{"formula": "am-SiO2 with a surface OH concentration of 4.1 per nm²", "case": "surface O atom (bonded to H and Si, and to Mg of the adsorbate; 0.4 Å below the adsorbate-free surface's top heavy atom) beside the adsorbed product of the step O-H* + O-Mg(C5H5)* → (O)2Mg* + CpH (earlier: MgCp2 binds at O-H and loses Cp as CpH), surface coverage 0.69 nm⁻²", "xc": "r2SCAN+rVV10", "remark": "one small patch, and a learned potential made the glass; the surface is metastable, as it has a lower form; the product may have lower forms", "bonded O–H distance [angstrom]": 0.96, "bonded O–Si distance [angstrom]": 1.69, "surface–adsorbate O–Mg bond length [angstrom]": 2.17}
{"formula": "hydroxylated α-Al2O3(0001) (15.3 bridging OH/nm²)", "case": "surface O atom (bonded to H and 2 Al, and to Hf of the adsorbate; donating 2 H bonds to O; level with the adsorbate-free surface's top heavy atom; O-Al 1.85 to 2.06 Å, O-adsorbate Hf 2.30 Å) beside the adsorbed product of the step O-HfCl3* + H2O → O-HfCl2(OH)* + HCl (earlier: HfCl4 binds at O-H and loses Cl as HCl), surface coverage 0.73 nm⁻²", "xc": "r2SCAN+rVV10", "remark": "the product may have lower forms", "bonded O–H distance [angstrom]": 0.98, "shortest H···O distance as hydrogen-bond donor [angstrom]": 2.04}